Calculations on one Kr atom in densified a-SiO₂ (diffusion bottleneck of a single cell, in an Si7O7 ring, centered 1.91 Å from the closest atom of the guest-free glass, closest contact d(Kr–O) = 2.63 Å) with r²SCAN+rVV10 (remark: not checked against measurements; the glass is a bond-switching model) yield a barrier to permeation (highest point of the easiest path through the glass, relative to the free gas) of 3.08 eV, a barrier to diffusion (highest point of the easiest path through the glass, relative to the lowest site) of 2.86 eV and a zero-point correction to the barrier to permeation of 0.02 eV.